{"compound": "rhombohedral Bi₂Se₃", "system": "Si at an interstitial site", "method": "DD-RSH-CAM", "remark": "a lower state may be missing; spin-orbit coupling matters here, and is left out; this method missed its lab check", "(4+/2+) thermodynamic transition level above the valence band edge [eV]": 0.57, "(4+/2+) thermodynamic transition level below the conduction band edge [eV]": 0.18}
{"compound": "reaction Al(CH3)2Cl* → Al(CH3)Cl* + CH3* on Al-terminated γ-TiAl(110) precovered with 7.3 Br per nm²", "system": "1.37 nm² cell", "method": "r2SCAN+rVV10//rev-vdW-DF2", "remark": "the same calculation in rev-vdW-DF2 missed its lab check on clean surfaces' barriers; the surface itself rearranges; the layer has a lower arrangement that the search missed; the barrier may be too high, as the path starts above the reactants' lowest state; may include a further rebuilding of the surface; the slab's lower magnetic state isn't used", "activation energy from the adsorbed reactant [eV]": 0.77}
{"compound": "NiAl", "space_group": "Pm-3m", "system": "randomly placed V atoms on Al sites, 11.8 per 100 lattice sites, or 24% of the Al sites, begun with parallel moments, atoms at rest, averaged over directions, two spin channels in parallel", "method": "r2SCAN + Kubo-Greenwood on PBEsol geometries", "remark": "spin mixing could raise it; this functional tends to overestimate metals' moments", "residual resistivity ρ0 [uOhm cm]": 103, "residual electrical resistivity normalized by defect concentration [μΩ cm per % of sites]": 8.7}
{"compound": "reaction Ir(MeCp)(cod)* → Ir(MeCp)* + cod* on Ir(111) precovered with 0.6 (MeCp) per nm²", "system": "1.61 nm² cell, cod: 1,5-cyclooctadiene", "method": "harmonic transition-state theory on RPBE//rev-vdW-DF2", "remark": "DFT didn't follow the whole path; may be too fast, as any rise to the separated fragments isn't counted", "log10 of the reactive sticking probability at 300 °C, assuming no blocking by the layer": -30.4}
{"compound": "tetragonal (P42/nmc) HfO2 with Ca on 3.12% of the cation sites and W on 3.12% of the cation sites", "system": "stress-free, one quasi-random Hf30CaWO64 cell", "method": "DFT-LDA", "remark": "the same calculation in r2SCAN+rVV10 missed its lab check", "ΔE relative to the polar Pca2_1 phase [meV per formula unit]": 47.3}
{"compound": "clean (110) surface of InAs", "system": "O atom (in OH; bonded to H, and to In of the surface) of the adsorbed product of the step H2O → OH* + H* (H2O dissociates at a bond to H), coverage 0.64 per nm²", "method": "HSE06 ΔSCF on r2SCAN+rVV10 geometries", "remark": "not checked against measurements; the product may have lower forms", "XPS chemical shift of O 1s vs. O bonded to 2 H in H₂O(g) [eV]": -5.53}
{"compound": "amorphous In2O3", "system": "O atom (neighbours In at 2.15 Å (which has 5 O), In at 2.16 Å (6 O), In at 2.16 Å (6 O), In at 2.33 Å (6 O); 2.38 Å from the defect) at interstitial H (charge -1; as H on metal; nearest metals In at 1.7 Å, In at 2.2 Å, In at 2.6 Å, In at 2.8 Å and In at 2.9 Å)", "method": "LAK on r2SCAN geometries", "remark": "such values missed their lab check; a learned potential made the glass; usually not the lowest form at this charge", "oxygen-17 quadrupolar coupling C_Q [MHz]": 2.32, "EFG asymmetry parameter η": 0.71}
{"compound": "amorphous-phase Ga₂O₃", "system": "Ga atom (bonded to 5 O at 1.89 to 2.16 Å) (the lower in coupling of 2 such), defect-free, quenched sample 6", "method": "LAK on r2SCAN geometries", "remark": "such values missed their lab check; a learned potential made the glass", "NQCC C_Q for Ga-71 [MHz]": -17.8}